{"compound": "Co₂AgAl", "space_group": "P6̄m2", "system": "(112̄0) surface plane, 4.0 Å thick", "method": "PBEsol", "E_vac − EF [eV]": 4.17}
{"compound": "Rb₄Hg₂O", "space_group": "C2/m", "system": "(0 1 0) surface plane, 4.2 Å thick", "method": "LDA", "E_vac − EF [eV]": 2.33}
{"compound": "Ru", "space_group": "Fm-3m", "system": "(110) surface, 16.0 Å film", "method": "r2SCAN", "E_vac − EF [eV]": 4.36, "measured": "Ru (hexagonal close packed, P63/mmc): work function = 4.71 eV"}
{"compound": "Rh₃GeBi₂", "space_group": "Cmc2₁", "system": "(1 0 0) surface plane, 11.6 Å thick", "method": "PBEsol", "E_vac − EF [eV]": 4.31}
{"compound": "TiAs", "space_group": "P213", "system": "(001) surface, 10.0 Å film", "method": "PBEsol", "E_vac − EF [eV]": 4.23}
{"compound": "TaCo₄Ga₃", "space_group": "I4/mmm", "system": "(1 0 0) surface plane, 6.1 Å thick", "method": "HSE06", "remark": "doubtful", "E_vac − EF [eV]": 4.54}
{"compound": "YTi2Co3", "space_group": "P4/mmm", "system": "(110) surface, 4.2 Å film", "method": "r²SCAN+rVV10", "E_vac − EF [eV]": 3.60}
{"compound": "ZrNbO4", "space_group": "C2/m", "system": "(001) surface, 6.4 Å film", "method": "HISS", "remark": "doubtful: a missing or small moment may come from starting with too little spin, or none", "E_vac − EF [eV]": 1.84}